compound & space group & case & functional & remark & result \\
\hline
TaPt2Ni & No. 139 & - & EAM (force field) & doubtful: it relaxed to a cell whose proportions differ from the given one's by over 8% & c44 73.60 GPa; ν_H 0.391; polycrystalline longitudinal elastic wave velocity v_l 3.931 km s⁻¹; S-wave velocity of the polycrystalline material 1.661 km s⁻¹; Θ_D (elastic) 229.6 K \\
NbZn4 & No. 166 & on the lattice of NbAu4 & r2SCAN & - & DOS within ~0.2 eV of E_F 0.592 states/eV per atom \\
Pb8S5SeTe2 & P2/m & - & HSE06 & - & calculated lowest direct band-gap energy E_dir 0.665 eV \\
HfNb2MoS8 & No. 44 & - & r2SCAN+D3(BJ) & - & ρ_calc 5.059 g/cm3; mean nearest-neighbour distance 2.456 Å; cell parameter a 3.320 Å; cell length b 24.36 Å; unit-cell edge length c 5.816 Å; ⟨d_NN⟩ (Hf site, 6-fold coordination) 2.519 Å \\